DFT results

Formula, Symmetry, Case, Method, Remark, Result
platinum silicide Pt6Si5, P21/m, absolute temperature 600 K, r2SCAN meta-GGA, "metallic, and in good metals electrons carry most of the heat; by PBEsol, their part is 17 W/(m K) at 300 K; the lattice part leaves out scattering by electrons, so may be too high", lattice thermal conductivity (a) 1.1 W/(m K); lattice thermal conductivity (b) 1.2 W/(m K); lattice thermal conductivity (c) 1.1 W/(m K)
MgAl2Se2S2, R-3m, at 300 K, r2SCAN+rVV10, -, lattice thermal conductivity 16 W/(m K); isotopically pure lattice thermal conductivity 17 W/(m K); lattice thermal conductivity in 100 nm grains 8.6 W/(m K); lattice thermal diffusivity 9.5 mm²/s; isochoric heat capacity 1.63 MJ/(m³ K); heat capacity weighted anharmonic linewidth percent of frequency 0.98
manganese gallium aluminum selenide MnGaAlSe4, I-4, absolute temperature 300 K, r2SCAN+rVV10, -, lattice thermal conductivity (a) 5.9 W/(m K); lattice thermal conductivity (b) 5.9 W/(m K); lattice thermal conductivity (c) 7.8 W/(m K)
MoSmO4F, P21/c, absolute temperature 600 K, r2SCAN meta-GGA, -, lattice thermal conductivity (a) 1.2 W/(m K); lattice thermal conductivity (b) 1.1 W/(m K); lattice thermal conductivity (c) 1.4 W/(m K)
antifluorite Na2Te, -, absolute temperature 300 K, r2SCAN+rVV10, -, lattice thermal conductivity 4.4 W/(m K); isotopically pure lattice thermal conductivity 4.4 W/(m K); lattice thermal conductivity in 100 nm grains 2.7 W/(m K); lattice thermal diffusivity 3.4 mm²/s; isochoric heat capacity 1.27 MJ/(m³ K); heat capacity weighted anharmonic linewidth percent of frequency 2.0
lanthanum molybdenum oxide La2MoO6, I41/acd, absolute temperature 600 K, r2SCAN meta-GGA, -, lattice thermal conductivity (a) 2.1 W/(m K); lattice thermal conductivity (b) 2.1 W/(m K); lattice thermal conductivity (c) 1.5 W/(m K)
Pt-Be compound PtBe5, F-43m, absolute temperature 300 K, r2SCAN meta-GGA, -, lattice thermal conductivity 20 W/(m K); isotopically pure lattice thermal conductivity 21 W/(m K); lattice thermal conductivity in 100 nm grains 12 W/(m K); lattice thermal diffusivity 6.4 mm²/s; isochoric heat capacity 3.17 MJ/(m³ K); heat capacity weighted anharmonic linewidth percent of frequency 0.73
ZnCu2GeTe3S, Cm, absolute temperature 300 K, r2SCAN+rVV10, -, lattice thermal conductivity (a) 7.4 W/(m K); lattice thermal conductivity (b) 7.4 W/(m K); lattice thermal conductivity (c) 6.7 W/(m K)
lithium gallium rhodium oxide LiGaRh4O8, F-43m, absolute temperature 300 K, r2SCAN meta-GGA, -, lattice thermal conductivity 56 W/(m K); isotopically pure lattice thermal conductivity 57 W/(m K); lattice thermal conductivity in 100 nm grains 18 W/(m K); lattice thermal diffusivity 20 mm²/s; isochoric heat capacity 2.79 MJ/(m³ K); heat capacity weighted anharmonic linewidth percent of frequency 0.84
Mn2Ge3O8, C2/m, absolute temperature 600 K, r2SCAN+U, -, lattice thermal conductivity (a) 4.6 W/(m K); lattice thermal conductivity (b) 5.4 W/(m K); lattice thermal conductivity (c) 6.5 W/(m K)
MnCr2Se3S, Cm, at 300 K, r2SCAN meta-GGA, -, lattice thermal conductivity 4.2 W/(m K); isotopically pure lattice thermal conductivity 4.2 W/(m K); lattice thermal conductivity in 100 nm grains 3.1 W/(m K); lattice thermal diffusivity 2.2 mm²/s; isochoric heat capacity 1.94 MJ/(m³ K); heat capacity weighted anharmonic linewidth percent of frequency 1.3
L12 IrMn3, -, absolute temperature 300 K, r2SCAN meta-GGA, "These force constants put the top of the spectrum at 283 cm⁻¹, where frozen waves give 303, so the fit is doubtful; metallic, and in good metals electrons carry most of the heat; the lattice part leaves out scattering by electrons, so may be too high", lattice thermal conductivity 12 W/(m K); isotopically pure lattice thermal conductivity 12 W/(m K); lattice thermal conductivity in 100 nm grains 9.0 W/(m K); lattice thermal diffusivity 4.3 mm²/s; isochoric heat capacity 2.78 MJ/(m³ K); heat capacity weighted anharmonic linewidth percent of frequency 0.83